First-principles data

crystal  theory  remark  log₁₀ of the second-order rate constant (cm³ molecule⁻¹ s⁻¹) in the infinite-pressure limit at 100 °C  log₁₀ of the second-order rate constant (cm³ molecule⁻¹ s⁻¹) in the infinite-pressure limit at 200 °C  log₁₀ of the second-order rate constant (cm³ molecule⁻¹ s⁻¹) in the infinite-pressure limit at 300 °C  log₁₀ of the second-order rate constant (cm³ molecule⁻¹ s⁻¹) in the infinite-pressure limit at 400 °C
vapor-phase abstraction reaction of Pt(CH3)2(CO)2 with hydrogen atoms producing Pt(CH2)(CH3)(CO)2 and H2  transition-state theory with Eckart tunneling on PW6B95-D3(BJ)//ωB97X-D3(BJ)  not checked against measurements  -13.5  -13.0  -12.6  -12.3